Compound  Space group  Theory  Theoretical density from the RPA equilibrium volume [g/cm³]  observed
hcp Ru  P63/mmc  derived from the RPA on the volume (on r2SCAN's orbitals)  12.31  density 12.1 g/cm³ (hcp)
Th$_3$IrH$_4$O$_4$  P4/mbm, No. 127  derived from the RPA on the volume (on r2SCAN's orbitals)  10.57  -